Ru12Al2Ge (I4/m) was studied in BLYP (remark: doubtful: it includes the strain energy of another functional's geometry), where its formation enthalpy equals 0.02 eV per atom.
Within r2SCAN+rVV10, La₂Ag₃Au intermetallic (Pmm2) is found to have a formation enthalpy of -0.44 eV per atom.
Ni₂Cu intermetallic (P2/m) was studied in PBEsol, where its formation enthalpy equals 0.03 eV per atom.
Hf₃Au₅ intermetallic (P4/mmm) was studied in PET-OMat-S (machine-learned potential), where its formation enthalpy equals -0.55 eV per atom.
Within rev-vdW-DF2, W₂V₂SSe₇ (P3m1) is found to have a formation enthalpy of -0.67 eV per atom.
Within r2SCAN, Ca₂UCdO₆ (calcium uranium cadmium oxide) (Fm-3m) is found to have a formation enthalpy of -2.66 eV per atom.
Within WC, Hf₄FeCu₃ intermetallic (Pmmm) (remark: doubtful: it includes the strain energy of another functional's geometry) is found to have a formation enthalpy of -0.16 eV per atom.
Within r2SCAN, Y₂SbO₂ (I4/mmm) is found to have a formation enthalpy of -3.02 eV per atom.
Within HSE06+D3(BJ), Ge₂C₃ (Imma) is found to have a formation enthalpy of 0.66 eV per atom.
W₂Sn₃S₆Se₄ (P3m1) was studied in HSE06 (remark: doubtful: it includes the strain energy of another functional's geometry), where its formation enthalpy equals -0.29 eV per atom.
Within OFR2, Sb2SnTeSe4 (P1) (remark: doubtful: it includes the strain energy of another functional's geometry) is found to have a formation enthalpy of -0.16 eV per atom.
Within vdW-DF2, Ba2Sr2SnS5 (P1) (P1 order with 44% unlike pairs) (remark: doubtful: it includes the strain energy of another functional's geometry) is found to have a formation enthalpy of -2.02 eV per atom.